First-principles data

Within r2SCAN meta-GGA, Hf₂Co₃Si₄ (Pbcn, #60) is found to have a volume of 13.0 Å³/atom.
Ba₅V₃O₁₂F (P6₃/m, #176) was studied in DD-RSH-CAM, where its calculated band gap by DD-RSH-CAM equals 7.89 eV.